DFT results

crystal	space group	case	theory	remark	result
zinc blende silicon carbide	-	Pb at the Si position, electrically neutral, 1x10^20 defects/cc	r²SCAN + T-matrix and Boltzmann transport	this method missed its lab check	relative decrease in lattice thermal conductivity κ_L at 300 K 65 %; extra thermal resistivity at T = 300 K 3.8 m K/kW
wurtzite aluminum nitride	P6₃mc	As at the Al position, charge state +2, free-carrier scattering neglected, defect concentration 1 × 10²⁰ cm⁻³, directionally averaged	r²SCAN + T-matrix and Boltzmann transport	this method missed its lab check on dopants that give free carriers; the defect's scattering is probably a little low	relative decrease in lattice thermal conductivity κ_L at 300 K 48 %; extra thermal resistivity at T = 300 K 2.6 m K/kW
C (carbon)	Fd3̄m	interstitial Fe atom, defect charge +1, spin moment 1 μ_B, 1×10²⁰ defects per cm³, phonon-electron scattering not included	PBEsol (partly with r²SCAN force constants) + T-matrix and Boltzmann transport	the same calculation in r2SCAN missed its lab check on dopants that give free carriers; leaves out scattering by the defect's spin or reorientation; from a small supercell, whose images affect the defect strongly	relative decrease in lattice thermal conductivity κ_L at 300 K 82 %; extra thermal resistivity at T = 300 K 2.0 m K/kW
zinc-blende GeSi	F-43m	Br on Ge's site, ordered model, charge +1, no free-carrier scattering, 1e20 defects/cm³	r²SCAN + T-matrix and Boltzmann transport	this method missed its lab check on dopants that give free carriers; rough, as its electronic state depends on the k-points; the real, disordered material conducts heat much less well; rough, as an atom is too loosely held to be harmonic	relative decrease in lattice thermal conductivity κ_L at 300 K 74 %; extra thermal resistivity at T = 300 K 22 m K/kW
bromellite (beryllium oxide)	-	interstitial F atom, charge state -1, free-carrier scattering neglected, defect concentration 1 × 10²⁰ cm⁻³, directionally averaged	PBEsol (partly with r²SCAN force constants) + T-matrix and Boltzmann transport	the same calculation in r2SCAN missed its lab check on dopants that give free carriers; the defect's scattering is probably a little low	relative decrease in lattice thermal conductivity κ_L at 300 K 59 %; extra thermal resistivity at T = 300 K 4.0 m K/kW
beta-silicon nitride	-	Mg at the Si position, charge state -2, free-carrier scattering neglected, defect concentration 1 × 10²⁰ cm⁻³, directionally averaged	PBEsol (partly with r²SCAN force constants) + T-matrix and Boltzmann transport	the same calculation in r2SCAN missed its lab check on dopants that give free carriers; the defect's scattering is probably a little low; this method makes the pure crystal's conductivity far too high; a defect's relative effect may be much too large	relative decrease in lattice thermal conductivity κ_L at 300 K 47 %
diamond-cubic germanium	Fd3̄m	Mo substitutional, 1×10^20 uncharged defects per cm³, each with 2 unpaired electrons	PBEsol (partly with r²SCAN force constants) + T-matrix and Boltzmann transport	the same calculation in r2SCAN missed its lab check; leaves out scattering by the defect's spin or reorientation; from a small supercell, whose images affect the defect strongly; the host's gap nearly or wholly closes in this functional	relative decrease in lattice thermal conductivity κ_L at 300 K 37 %; extra thermal resistivity at T = 300 K 12 m K/kW
zinc-blende GaAs	F-43m	Be on Ga's site, charge -1, no free-carrier scattering, 1e20 defects/cm³	PBEsol (partly with r²SCAN force constants) + T-matrix and Boltzmann transport	the same calculation in r2SCAN missed its lab check on dopants that give free carriers; the defect's scattering is probably a little low	relative decrease in lattice thermal conductivity κ_L at 300 K 19 %; extra thermal resistivity at T = 300 K 6.7 m K/kW
ZnInGaO4	R3m	Mg on Zn's site, ordered model, neutral, 1e20 defects/cm³, averaged over directions	HSE06 (partly with r²SCAN force constants) + T-matrix and Boltzmann transport	the same calculation in r2SCAN missed its lab check; the real, disordered material conducts heat much less well; probably a little high, from the phonon mesh	relative decrease in lattice thermal conductivity κ_L at 300 K 5.4 %; extra thermal resistivity at T = 300 K 2.2 m K/kW
diamond cubic silicon	-	Au substitutional, 1E20 defects/cc, defect charge +1, free-carrier scattering off	PBEsol (partly with r²SCAN force constants) + T-matrix and Boltzmann transport	the same calculation in r2SCAN missed its lab check on dopants that give free carriers; rough, as its electronic state depends on the k-points; the force constants are rough; sensitive to a small gap between the defect's levels	relative decrease in lattice thermal conductivity κ_L at 300 K 80 %; extra thermal resistivity at T = 300 K 30 m K/kW
beta-gallium oxide	-	Ni at the Ga position, octahedral Ga site, charge -1, 2 unpaired electrons, no free-carrier scattering, 1e20 defects/cm³, averaged over directions	PBEsol (partly with r²SCAN force constants) + T-matrix and Boltzmann transport	the same calculation in r2SCAN missed its lab check on dopants that give free carriers; the defect's scattering is probably a little low; leaves out scattering by the defect's spin or reorientation; probably a little high, from the phonon mesh	relative decrease in lattice thermal conductivity κ_L at 300 K 3.1 %; extra thermal resistivity at T = 300 K 1.9 m K/kW
alpha-alumina	-	Fe at the Al position, neutral defect with 5 unpaired electrons, concentration 1 × 10²⁰ cm⁻³, directionally averaged	PBEsol (partly with r²SCAN force constants) + T-matrix and Boltzmann transport	the same calculation in r2SCAN missed its lab check; leaves out scattering by the defect's spin or reorientation	relative decrease in lattice thermal conductivity κ_L at 300 K 13 %; extra thermal resistivity at T = 300 K 4.2 m K/kW
zinc blende aluminum phosphide	-	B at the P position, 1E20 defects/cc, defect charge -2, free-carrier scattering off	PBEsol (partly with r²SCAN force constants) + T-matrix and Boltzmann transport	the same calculation in r2SCAN missed its lab check on dopants that give free carriers; the defect's scattering is probably a little low	relative decrease in lattice thermal conductivity κ_L at 300 K 19 %; extra thermal resistivity at T = 300 K 2.8 m K/kW
zinc blende aluminum arsenide	F4̄3m	As vacancy, 1E20 defects/cc, defect charge +1, free-carrier scattering off	r²SCAN + T-matrix and Boltzmann transport	this method missed its lab check on dopants that give free carriers; the defect's scattering is probably a little low; a lower structure may have been missed; this charge state may not be the stable one; rough, as an atom is too loosely held to be harmonic	relative decrease in lattice thermal conductivity κ_L at 300 K 79 %; extra thermal resistivity at T = 300 K 37 m K/kW
cubic boron arsenide	-	Al at the B position, electrically neutral, 1x10^20 defects/cc	HSE06 (partly with r²SCAN force constants) + T-matrix and Boltzmann transport	the same calculation in r2SCAN missed its lab check	relative decrease in lattice thermal conductivity κ_L at 300 K 88 %; extra thermal resistivity at T = 300 K 4.4 m K/kW
zinc blende indium phosphide	-	Ti at the In position, 1E20 defects/cc, defect charge +1, free-carrier scattering off	PBEsol (partly with r²SCAN force constants) + T-matrix and Boltzmann transport	the same calculation in r2SCAN missed its lab check on dopants that give free carriers; the defect's scattering is probably a little low	relative decrease in lattice thermal conductivity κ_L at 300 K 58 %; extra thermal resistivity at T = 300 K 27 m K/kW
c-indium oxide	-	Se at the O position, electrically neutral, 1x10^20 defects/cc	HSE06 (partly with r²SCAN force constants) + T-matrix and Boltzmann transport	the same calculation in r2SCAN missed its lab check	relative decrease in lattice thermal conductivity κ_L at 300 K 20 %; extra thermal resistivity at T = 300 K 19 m K/kW
zinc-blende GaP	F-43m	Ge on Ga's site, charge +1, no free-carrier scattering, 1e20 defects/cm³	HSE06 (partly with r²SCAN force constants) + T-matrix and Boltzmann transport	the same calculation in r2SCAN missed its lab check on dopants that give free carriers; the defect's scattering is probably a little low	relative decrease in lattice thermal conductivity κ_L at 300 K 8.3 %; extra thermal resistivity at T = 300 K 0.79 m K/kW
wurtzite gallium nitride	-	Rh at the Ga position, charge state +2, free-carrier scattering neglected, defect concentration 1 × 10²⁰ cm⁻³, directionally averaged	PBEsol (partly with r²SCAN force constants) + T-matrix and Boltzmann transport	the same calculation in r2SCAN missed its lab check on dopants that give free carriers; the defect's scattering is probably a little low; from a small supercell, whose images affect the defect strongly	relative decrease in lattice thermal conductivity κ_L at 300 K 46 %; extra thermal resistivity at T = 300 K 3.8 m K/kW
zinc blende boron phosphide	-	As at the P position, electrically neutral, 1x10^20 defects/cc	r²SCAN + T-matrix and Boltzmann transport	this method missed its lab check	relative decrease in lattice thermal conductivity κ_L at 300 K 57 %; extra thermal resistivity at T = 300 K 2.8 m K/kW
BN (boron nitride)	F4̄3m	Cu at the B position, 1E20 defects/cc, defect charge -2, free-carrier scattering off	r²SCAN + T-matrix and Boltzmann transport	this method missed its lab check on dopants that give free carriers; the defect's scattering is probably a little low	relative decrease in lattice thermal conductivity κ_L at 300 K 59 %; extra thermal resistivity at T = 300 K 1.8 m K/kW
monoclinic hafnium oxide	P2₁/c	As at the O position, As displaced from the 3-coordinated O site on relaxation, 1×10²⁰ defects per cm³ of charge -1, orientation average, excluding phonon scattering by free carriers	r²SCAN + T-matrix and Boltzmann transport	this method missed its lab check on dopants that give free carriers; the defect's scattering is probably a little low; the host's anharmonic force constants fit less well than usual	relative decrease in lattice thermal conductivity κ_L at 300 K 28 %; extra thermal resistivity at T = 300 K 30 m K/kW
MgO (magnesium oxide)	Fm3̄m	Au at the Mg position, q = +1, S = 2/2, without phonon–carrier scattering, n_def = 1×10²⁰ cm⁻³	HSE06 (partly with r²SCAN force constants) + T-matrix and Boltzmann transport	the same calculation in r2SCAN missed its lab check on dopants that give free carriers; the defect's scattering is probably a little low; leaves out scattering by the defect's spin or reorientation	relative decrease in lattice thermal conductivity κ_L at 300 K 32 %; extra thermal resistivity at T = 300 K 8.4 m K/kW